When NiGeN2 (P6_3/mmc) is calculated with PET-OMat-S (machine-learned potential), the lowest ω_opt(Γ) (< 0 if imaginary) is 58.09 cm⁻¹.